{"formula": "VW₃Se₆Te₂", "sg": "Pm", "xc": "PBE+D3(BJ)", "mean distance from the V site to its 6 nearest neighbours [Å]": 2.523}